DFT results

## LiZrCu4 (F-43m)
DFT-PBEsol results
electronic DOS in a window of about ±0.4 eV centered on the Fermi energy: 0.540 states/eV per atom

## La4Ga3Sn (Pmm2), cadmium on the gallium site (Cd_Ga) (site 1 of 3), substitution level 1/12
r²SCAN+D3(BJ)-ATM results
electronic DOS in a window of about ±0.4 eV centered on the Fermi energy: 0.891 states/eV per atom

## Ti4Ag4Cu4AlGa3 (P-43m)
DFT (LDA) results
electronic DOS in a window of about ±0.4 eV centered on the Fermi energy: 0.605 states/eV per atom

## Ta8CoNi3Al12 (R-3m)
DFT-r2SCAN results
electronic DOS in a window of about ±0.4 eV centered on the Fermi energy: 0.577 states/eV per atom
mixing enthalpy with respect to R-3m Ta2NiAl3 and R-3m Ta2CoAl3: 0.708 meV per atom